DFT results

CaNi3P2 (C2/m, no. 12) by DFT-r2SCAN -> states at the Fermi level 0.52 per eV per atom